## SiGe (F-43m) with Mg on 6.25% of the Si sites (1.5×10²¹ cm⁻³), ordered alloy, periodic array of neutral dopants, at the undoped r2SCAN lattice, no spin-orbit coupling
TASK on r2SCAN geometries results
remark: not checked against measurements; one dopant per cell can't show mixed charge states
free holes per dopant: 2

## nitrogen-doped 2H-MoS$_{2}$ (P63/mmc) at a doping level of 5.8×10²⁰ atoms/cm³ (1.56% S-site substitution), neutral dopants periodically arranged in the layered bulk, cell fixed to the undoped r2SCAN+rVV10 one, spin-orbit interaction omitted
TASK on r2SCAN+rVV10 geometries results
remark: not checked against measurements
free holes per dopant: 1

## GaAlAs$_{2}$:Cd (P-4m2, 12.5% of Al sites, [Cd] = 1.4×10²¹ cm⁻³), neutral dopants arranged periodically in an ordered alloy, fixed undoped r2SCAN cell, without spin-orbit interaction
TASK on r2SCAN geometries results
remark: not checked against measurements
free holes per dopant: 1

## InAlP$_{2}$ (space group P-4m2) in which Zn replaces 6.25% of the Al atoms (6.8×10²⁰ cm⁻³), neutral dopants arranged periodically in an ordered alloy, fixed undoped r2SCAN cell, without spin-orbit interaction
HSE06 on r2SCAN geometries results
remark: not checked against measurements
free holes per dopant: 1
computed band gap of the pristine host: 2.266 eV

## 2H-phase WSe$_{2}$ (P63/mmc) with 12.5% substitution of V for W (dopant density 2.0×10²¹ cm⁻³), neutral dopants periodically arranged in the layered bulk, cell fixed to the undoped r2SCAN+rVV10 one, spin-orbit interaction omitted
LAK on r2SCAN+rVV10 geometries results
remark: not checked against measurements; one dopant per cell can't show mixed charge states
free holes per dopant: 1

## As-substituted γ-InSe (R3m, 3.12% As on the Se site, 5.3×10²⁰ cm⁻³), no SOC, bulk layered, periodic neutral dopants at the undoped r2SCAN+rVV10 lattice constants, 3m site beside 3 In, lower half of the layer in z
r2SCAN on r2SCAN+rVV10 geometries results
remark: not checked against measurements; another form is close in energy, and other methods may prefer it
free holes per dopant: 1

## bulk InSb (F-43m) in which 6.25% of the indium sites are occupied by beryllium (impurity density 9.0×10²⁰ cm⁻³), periodically repeated neutral impurity, at the pure host's r2SCAN+rVV10 lattice constants, SOC not included
HSE06 on r2SCAN geometries results
remark: not checked against measurements
free holes per dopant: 1
computed band gap of the pristine host: 0.315 eV

## AlSb:Mg (F-43m, [Mg] = 1.1×10²¹ cm⁻³, 6.25% of the Al sublattice), periodically repeated neutral impurity, at the pure host's r2SCAN+rVV10 lattice constants, SOC not included
DFT (r2SCAN) results
remark: not checked against measurements
free holes per dopant: 1